Simulation summary

compound	case	theory	remark	result
bismuth-doped Hf₀.₅Zr₀.₅O₂ in the polar Pca2_1 phase, Bi on 18.8% of cation sites with compensating V_O on 4.69% of O sites	zero stress, single Hf₁₃Zr₁₃Bi₆O₆₁ SQS, single domain, axis 1 ∥ long axis, axis 3 ∥ P (fluorite reference)	r2SCAN	not checked against measurements	elastic constant C11 300 GPa; elastic constant C22 283 GPa; elastic constant C33 317 GPa; elastic constant C23 124 GPa; elastic constant C13 97 GPa; elastic constant C12 133 GPa
polar orthorhombic (Pca2_1) Hf₀.₅Zr₀.₅O₂, Si on 6.25% of cation sites, uncompensated O vacancies on 1.56% of O sites	zero stress, single Hf₁₅Zr₁₅Si₂O₆₃ SQS, single domain, axis 1 ∥ long axis, axis 3 ∥ P (fluorite reference)	HSE06	not checked against measurements; the polar phase is strongly distorted	elastic constant C11 252 GPa; elastic constant C22 376 GPa; elastic constant C33 374 GPa; elastic constant C23 122 GPa; elastic constant C13 61 GPa; elastic constant C12 101 GPa
wurtzite ZnO with Si on 4.17% of the cation sites and compensating vacancies on 4.17% of the cation sites	stress-free, one quasi-random Zn44Si2O48 cell, single domain	PBEsol	not checked against measurements	elastic constant C11 177 GPa; elastic constant C12 103 GPa; elastic constant C13 91 GPa; elastic constant C33 192 GPa; elastic constant C44 34 GPa
orthorhombic Pca2₁ ZrO₂	stress-free, single domain, axis 1 the long one and 3 along the polarization as counted from fluorite	r2SCAN	not checked against measurements	elastic constant C11 357 GPa; elastic constant C22 388 GPa; elastic constant C33 381 GPa; elastic constant C23 126 GPa; elastic constant C13 103 GPa; elastic constant C12 137 GPa
praseodymium-doped ZrO₂ in the polar Pca2_1 phase, Pr on 6.25% of cation sites with compensating V_O on 1.56% of O sites	zero stress, single Zr₃₀Pr₂O₆₃ SQS, single domain, axis 1 ∥ long axis, axis 3 ∥ P (fluorite reference)	r2SCAN	not checked against measurements	elastic constant C11 323 GPa; elastic constant C22 357 GPa; elastic constant C33 357 GPa; elastic constant C23 119 GPa; elastic constant C13 99 GPa; elastic constant C12 126 GPa
polar orthorhombic (Pca21) ZrO2 with Ga on 12.5% of the cation sites and compensating vacancies on 3.12% of the O sites	(001) film at 0% biaxial strain, one quasi-random Zr28Ga4O62 cell, single domain, axis 1 the long one and 3 along the polarization as counted from fluorite	r2SCAN+rVV10	not checked against measurements; the polar phase is strongly distorted	elastic constant C11 288 GPa; elastic constant C22 363 GPa; elastic constant C33 372 GPa; elastic constant C23 128 GPa; elastic constant C13 99 GPa; elastic constant C12 125 GPa
wurtzite Al0.75Sc0.25N with Y on 16.7% of the cation sites	stress-free, one quasi-random Al28Sc12Y8N48 cell, single domain	HSE06	not checked against measurements	elastic constant C11 267 GPa; elastic constant C12 142 GPa; elastic constant C13 129 GPa; elastic constant C33 191 GPa; elastic constant C44 93 GPa
wurtzite AlN co-doped with Mg (12.5% of cation sites) and Mo (4.17% of cation sites)	zero external stress, random alloy modelled by one Al₄₀Mg₆Mo₂N₄₈ SQS, no domain walls	PBEsol	not checked against measurements	elastic constant C11 329 GPa; elastic constant C12 131 GPa; elastic constant C13 108 GPa; elastic constant C33 267 GPa; elastic constant C44 98 GPa
wurtzite GaN co-doped with Zn (25% of cation sites) and Nb (12.5% of cation sites)	zero external stress, random alloy modelled by one Ga₃₀Zn₁₂Nb₆N₄₈ SQS, no domain walls	LDA	not checked against measurements	elastic constant C11 300 GPa; elastic constant C12 137 GPa; elastic constant C13 112 GPa; elastic constant C33 304 GPa; elastic constant C44 73 GPa
polar orthorhombic (Pca21) Hf0.5Zr0.5O2 with Sc on 6.25% of the cation sites and W on 3.12% of the cation sites	stress-free, one quasi-random Zr15Hf14Sc2WO64 cell, single domain, axis 1 the long one and 3 along the polarization as counted from fluorite	HSE06	not checked against measurements	elastic constant C11 330 GPa; elastic constant C22 399 GPa; elastic constant C33 393 GPa; elastic constant C23 126 GPa; elastic constant C13 89 GPa; elastic constant C12 124 GPa
lutetium-doped Hf₀.₅Zr₀.₅O₂ in the polar Pca2_1 phase, Lu on 6.25% of cation sites with compensating V_O on 1.56% of O sites	one Hf₁₅Zr₁₅Lu₂O₆₃ quasi-random supercell as a single-domain (111) film, equibiaxial strain of -2%, Voigt axes set with 1 on the long axis and 3 on the polarization vector counted from the fluorite structure	r2SCAN+rVV10	not checked against measurements	elastic constant C11 419 GPa; elastic constant C22 405 GPa; elastic constant C33 394 GPa; elastic constant C23 140 GPa; elastic constant C13 142 GPa; elastic constant C12 181 GPa
wurtzite ZnO with Be on 41.7% of the cation sites	stress-free, one quasi-random Zn28Be20O48 cell, single domain	r2SCAN+rVV10	not checked against measurements	elastic constant C11 266 GPa; elastic constant C12 131 GPa; elastic constant C13 119 GPa; elastic constant C33 281 GPa; elastic constant C44 61 GPa
wurtzite ZnO with Ca on 33.3% of the cation sites	stress-free, one quasi-random Zn32Ca16O48 cell, single domain	LDA	not checked against measurements	elastic constant C11 171 GPa; elastic constant C12 118 GPa; elastic constant C13 107 GPa; elastic constant C33 127 GPa; elastic constant C44 34 GPa
polar orthorhombic (Pca21) Hf0.5Zr0.5O2 with Gd on 6.25% of the cation sites and compensating vacancies on 1.56% of the O sites	(001) film at -3% biaxial strain, one quasi-random Hf15Zr15Gd2O63 cell, single domain, axis 1 the long one and 3 along the polarization as counted from fluorite	LDA	not checked against measurements	elastic constant C11 460 GPa; elastic constant C22 381 GPa; elastic constant C33 425 GPa; elastic constant C23 157 GPa; elastic constant C13 164 GPa; elastic constant C12 225 GPa
O-deficient orthorhombic Pca2_1 HfO₂ with uncompensated vacancies on 1.56% of the O sites	Hf₃₂O₆₃ cell, single-domain (111) film at 0% equibiaxial strain, index 1 for the long axis and 3 for the direction of polarization with respect to fluorite	r2SCAN+rVV10	not checked against measurements	elastic constant C11 410 GPa; elastic constant C22 412 GPa; elastic constant C33 393 GPa; elastic constant C23 132 GPa; elastic constant C13 120 GPa; elastic constant C12 160 GPa
yttrium-doped wurtzite AlN (8.33% of cation sites)	zero external stress, random alloy modelled by one Al₄₄Y₄N₄₈ SQS, no domain walls	r2SCAN	not checked against measurements	elastic constant C11 357 GPa; elastic constant C12 139 GPa; elastic constant C13 113 GPa; elastic constant C33 328 GPa; elastic constant C44 110 GPa